Calculated properties

formula	symmetry	case	theory	remark	result
Ta_Rh defect 1.2 Å below the Rh(110) surface	-	-	RPBE on rescaled rev-vdW-DF2 geometries	the same calculation in rev-vdW-DF2 missed its lab check on pure metals	substitution energy E_sub (Ta on the Rh site, elemental solid reference states) -2.33 eV; segregation energy relative to the equivalent site 5.2 Å below the surface (negative if this site is favored) -0.22 eV
Fe on Mo's site in free-standing monolayer 2H-MoS2	-	-	hybrid DFT (HSE06)	may be a broken-symmetry spin state; such sites, shapes and spins missed their lab check	total magnetic moment (spin only) in charge state +2 0.0 Bohr magnetons; total magnetic moment (spin only) in charge state +1 1 Bohr magnetons; total magnetic moment (spin only) in charge state 0 2 Bohr magnetons; total magnetic moment (spin only) in charge state -1 3 Bohr magnetons
In-Ga-Zn oxide (amorphous, 4:2:3 metal atomic ratio)	-	O atom (bonded to 2 Ga and 1 Zn; 3.68 Å from the defect) at an O vacancy holding two H (charge 0; as two H on metals; the missing O was bonded to 4 In; nearest metals In at 2.1 Å, In at 2.2 Å, In at 2.6 Å, In at 2.6 Å and In at 3.3 Å)	HSE06 on r2SCAN geometries	such values missed their lab check; a learned potential made the glass	C_Q(¹⁷O) 6.01 MHz
Mo	Im-3m	in uniaxial strain normal to (110), lateral lattice held	DFT (r2SCAN)	not checked against measurements; approximate; only a few wavevectors were tested	ideal strength (true stress, limited by phonon instability) 43.9 GPa; tensile ε_eng at instability onset 20.9 %
non-crystalline InGaZnO4 formed by cooling at 270 kelvin per picosecond	-	O atom (neighbours Zn at 1.87 Å (which has 4 O), Zn at 1.93 Å (4 O), In at 2.09 Å (6 O); 2.57 Å from the defect) at interstitial H (charge 0; as H on metal; nearest metals Zn at 1.7 Å, Zn at 1.9 Å, In at 2.7 Å, Ga at 2.9 Å and Ga at 3.1 Å)	DFT (r2SCAN)	a learned potential made the glass; the structure isn't a minimum in HSE06; this form is never the stable one in HSE06	site-projected s spin magnetisation (PAW sphere) 0.002 electrons; p-projected spin density integrated over the atomic PAW sphere 0.099 electrons
initially bare anatase TiO2(101), after adsorbing 3.4 HF per nm²	-	1.16 nm² cell	r2SCAN+rVV10	a rebuilt layer, which a real surface needn't reach; from a provisional projection	back-bond strength as mean ICOHP before modification, Ti–O bonds that stay intact at surface Ti bonding to 1 added F -4.44 eV; mean ICOHP of the intact Ti–O back bonds after modification, for surface Ti bonded to 1 added F -4.03 eV
gas-phase ion-pair formation e⁻ + ZrCl3(OMe) → ZrCl2(OMe)⁺ + Cl⁻ + e⁻	-	-	PBE0-D3(BJ)//ωB97X-D3(BJ)	not checked against measurements	minimum energy thermochemically required for the reaction at 0 K 8.55 eV
B-doped silica glass with B/Si = 4/15 (simulated as Si30B8O72)	-	reaction B-O + NH3 → B-NH2 + H-O of one molecule with one B-O bond, at one 1.36 Å bond picked for a low transition state, with the attacked B bonded to 3 O, and the leaving O to 1 B and 1 Si at an angle of 141° to the bond, in the product	r2SCAN+rVV10	the glass is a bond-switching model	net atomic charge on the attacked B (Bader) 2.38 e; Bader charge of the leaving oxygen -1.50 e; net Bader charge on the reacting molecule's N -1.65 e; Bader charge on the transferred H atom 0.67 e
antipolar orthorhombic (Pbca) Hf0.5Zr0.5O2 with Gd on 6.25% of the cation sites, Si on 3.12% of the cation sites and compensating vacancies on 1.56% of the O sites	-	stress-free, one quasi-random Zr15Hf14Gd2SiO63 cell	DFT-PBEsol	not checked against measurements	minimum pseudocubic lattice parameter 5.033 Å; intermediate pseudocubic lattice parameter 5.086 Å; longest pseudocubic lattice parameter 5.233 Å
bare Ru(0001)	-	tetrakis(tert-butoxo)hafnium adsorbed on a full inhibitor layer of butanethiol (bound by BuSH → C4H9S* + ½ H2; 5.7 per nm²), 1.57 nm² cell, gas at 10 Pa	transition-state theory on r2SCAN+rVV10	not checked against measurements; with estimated vibrations	log10(equilibrium coverage) of the molecularly adsorbed species at 250 °C, as a fraction of sites and with reactions neglected -10.3
bilayer HfS2 in the antiparallel AbC CbA configuration	-	under +4% biaxial strain, stacking listed bottom to top, anions in uppercase	r2SCAN+rVV10	not checked against measurements	total energy minus that of the AbC AcB-stacked structure 65.18 meV per unit cell; vdW gap d_vdW (atomic plane to atomic plane) 3.641 Å
gas-phase negative ion formation via e⁻ + CF3CF2CHF2 → CF3CF2CHF + F⁻	-	parent molecule: 1,1,1,2,2,3,3-heptafluoropropane	B2GP-PLYP-D3(BJ)//ωB97X-D3(BJ)	not checked against measurements	minimum energy thermochemically required for the reaction at 0 K 1.52 eV
an interstitial N2 molecule in amorphous In2O3	-	charge 0, as an N2 molecule, with N bonded to no metal, and N bonded to no metal	DFT (r2SCAN)	a learned potential made the glass	r(N–N) 1.094 Å; maximum harmonic wavenumber ν̃_max of the defect atoms, host held fixed 2380 1/cm; average net Bader charge on that N -0.07 e
elementary step TaBr* + H* → Ta* + HBr* on TaSi2(10-12) with Si termination	-	-	rev-vdW-DF2	this method puts whole depositions too far uphill	reaction energy with each species adsorbed separately 2.74 eV
gaseous Ru(CO)4(PMe3)	-	name: tetracarbonyl(trimethylphosphine)ruthenium	ωB97M-V//ωB97X-D3(BJ)	not checked against measurements; the ion is at best metastable	vertical detachment energy of the anion 1.32 eV
monoclinic ZrO2	P21/c	Ir on Zr's site	hybrid DFT (HSE06)	-	PL band width W(300 K) for electron capture by the 0 state 0.61 eV
clean β-Si3N4(0001)	-	etch step *NH2 + *NH → *N + NH3(g) (NH3 forming from NH2 and a neighbouring NH; once the site has reacted with 3 HCl), 1.50 nm² slab cell	rev-vdW-DF2//r2SCAN+rVV10	not checked against measurements; the surface is metastable, as it has a lower form	E_des(product) 1.84 eV
carbon-doped oxide (SiCOH) with one CH3 for every three Si (amorphous Si30C10O55H30 model)	-	reaction Si-O + NH3 → Si-NH2 + H-O of one molecule with one Si-O bond, minimum encountered when sampling such bonds	PBE0-D3(BJ) on r2SCAN+rVV10 geometries	the same calculation in r2SCAN+rVV10 missed its lab check on reaction energies; the glass is a bond-switching model	product-state energy with the free molecule plus empty glass as the zero of energy (negative = more stable) -0.25 eV
monoclinic HfO2	P21/c	interstitial Au, net spin 0 μB at charge +3 and 1 μB at charge +2	DFT (r2SCAN)	one charge is never the lowest (negative U); such values missed their lab check	PL band width W(0 K) for electron capture by the +3 state 0.62 eV
rutile-structured TiO2 with 1 beryllium substituted for titanium and 1 missing oxygen atom per 12 formula units	-	relaxed to zero stress, lowest-energy configuration sampled, SG P1	r2SCAN+rVV10	not checked against measurements	average Ti bond length 1.935 Å; shortest Ti–X bond (X = any bonded atom) 1.747 Å; effective CN of Ti atoms 5.5; maximum displacement d_max of Ti from its ideal site 0.37 Å; average Be bond length 1.559 Å; shortest Be–X bond (X = any bonded atom) 1.527 Å
quartz (SiO2)	P3_221	Zn(Si), M_tot = 2 μ_B at q = +2, M_tot = 1 μ_B at q = +1	hybrid DFT (HSE06)	it has rearranged away from the named sites; the same atoms are lower as another defect; the spin is unsure; from an extrapolated curve; such values missed their lab check	lattice relaxation energy in charge state +2, starting from the relaxed structure of charge state +1 1.38 eV; SHR in charge state +2, from the geometry of charge state +1 50
amorphous In-Ga oxide (In:Ga = 2:1)	-	H atom (of a hydroxyl; nearest O at 1.007 and 1.62 Å; its O has In at 2.17 Å (which has 6 O), In at 2.21 Å (6 O), In at 2.34 Å (6 O)) at interstitial H (charge -1; as a hydroxyl; nearest metals In at 2.4 Å, In at 2.6 Å, In at 2.7 Å, In at 2.8 Å and Ga at 3.1 Å)	HSE06 on r2SCAN geometries	such values missed their lab check, which had only other elements; a learned potential made the glass; metals trap two of the electrons, and in HSE06 such forms are almost never as stable as charge +1	²H quadrupole coupling constant C_Q 0.181 MHz; η (EFG) 0.07
3C-SiC (F-43m) at a substitutional Bi doping level of 4.5×10²⁰/cm³ (0.926% of C sites)	-	periodic charge-neutral doping, pristine r2SCAN lattice constants, SOC not included	TASK on r2SCAN geometries	not checked against measurements; the valence band edge is ill-defined	doping shift ΔEv of the lowest-energy component of the split VB edge -0.120 eV; spectral weight of the lowest VBM-derived level 65 %; shift of the second-lowest VBM sublevel (doped − undoped) 0.320 eV; spectral weight of the second-lowest VBM-derived level 31 %
Mn substituting for Rh at the coincidence interface of RhAl(110) with O-terminated α-quartz SiO2(0001)	-	one solute atom per 1.25 nm², matched at 10:6 surface cells, rotated by 0°, SiO2 strained by 0.9% and -1.1%	DFT-PBEsol	the same calculation in r2SCAN missed its lab check; an idealized interface, with no sites tried inside the SiO2; the partner has distorted; the conductor would break within itself first; the fracture surfaces are metastable; the bare oxygen-rich face may have a lower form	Δ(2γ_int) per solute atom in the Rice-Wang model, solute on the RhAl fracture surface (negative = embrittling) 0.62 eV